Calculated properties

| Compound | Symmetry | Method | Result |
|---|---|---|---|
| cesium ruthenium fluoride (Cs₂RuF₆) | #225 | r2SCAN | lattice parameter a 9.007 Å; density 4.372 g/cc; average nearest-neighbor distance ⟨d_NN⟩ 2.215 Å |
| FeCo4Pt | P6/mmm | r2SCAN | average DOS within approximately ±0.2 eV of the Fermi level 0.720 states/eV per atom; spin polarization near E_F -64.52 %; largest atomic spin magnetic moment 3.068 μ_B; element-resolved orbital moment for the most magnetic element 0.054 μ_B |